Calculated properties

Crystal & Case & Method & Remark & Core-level O 1s binding energy (from the vacuum level of the adsorbate-free surface, calibrated to one measured line) [eV] & Core-level O 1s binding-energy shift (relative to the substrate's own line) [eV] \\
\hline
OH-terminated amorphous SiO$_2$ (4.1 OH nm⁻²) & surface O atom (bonded to Si, and to Mo of the adsorbate; 0.4 Å below the adsorbate-free surface's top heavy atom) beside the adsorbed product of the step O-H* + O-Mo(NtBu)2(NMe2)* → (O)2Mo(NtBu)2* + HNMe2 (earlier: Mo(NtBu)2(NMe2)2 binds at O-H and loses NMe2 as HNMe2), θ = 0.69 nm⁻² & PBEsol ΔSCF on r²SCAN+rVV10 geometries & its lab check passed, but had no case like this; one small patch, and a learned potential made the glass; the surface is metastable, as it has a lower form; the product may have lower forms & 536.83 & -1.34 \\